Calculated properties

BiSbTe3 (R3m) by r2SCAN+rVV10 => calculated band gap 0.49 eV